According to r²SCAN, AlGaZnS4 (I-4) has a bulk modulus of 51 GPa.